First-principles data

- Se vacancy with added 2 F near the interface of amorphous Al2O3 on monolayer WSe2, d = 1.6 Å from interface 1 into ML WSe2: HSE06+D3(BJ) (remark: one site in one model; this method missed its lab check) isotropic W-183 hyperfine coupling of the atom with the most spin (charge state -1) 15.1 MHz